Simulation summary

With PBE+D3(BJ), we obtain for trigonal Zr₂WMoS₈ (P3m1, No. 156) (at 1 GPa) a lattice constant a of 3.321 Å, a lattice constant c of 23.79 Å, a density of 5.252 g/cm³, a mean distance to the nearest neighbour of 2.479 Å, a shortest distance from Zr to its first shell of neighbours of 2.514 Å and a longest distance from Zr to its first shell of neighbours of 2.522 Å.